Computed values

- HoS(100)/Ag3PO4(100): r²SCAN+rVV10 (remark: this method failed a lab check: work of separation) work of separation 2.83 J/m²
- PbS(110)/ZnGeAs2(101) stack: r²SCAN+rVV10 with HSE06 band edges valence offset (film less substrate) 0.105 eV, conduction offset (film less substrate) -0.473 eV
- LaInO3(100)/Pb2O3(10-1) stack: r²SCAN+rVV10 with HSE06 band edges valence offset (film less substrate) -0.448 eV, conduction offset (film less substrate) 1.91 eV
- Zn(0001) on ZrC(001): r²SCAN+rVV10 work of separation 1.84 J/m², work of adhesion (at most twice the metal's surface energy) 1.15 J/m², contact angle 0 degrees, spacing 2.54 Å
- Fm-3m Pt(111) on P42/mnm SnO2(101): r²SCAN+rVV10 shortest distance across 2.02 Å, interface dipole -0.577 eV
- Ir(001) on β-gallia-type Ga2O3(100): r²SCAN+rVV10 spacing 2.22 Å
- PtSe2/phosphorene vdW heterojunction: r²SCAN+rVV10 with HSE06 band edges electron barrier from the lower sheet into the upper -0.228 eV
- LiOH(001)/Si(100): r²SCAN+rVV10 work of separation 0.203 J/m², shortest distance across 2.48 Å, interface dipole -0.780 eV